- CuAg2AsS4 [C2]: PET-MAD-S 1.6 (machine-learned potential) mixing energy relative to Cu₃AsS₄ and Ag₃AsS₄ in the I4̄2m structure -3.719 meV atom⁻¹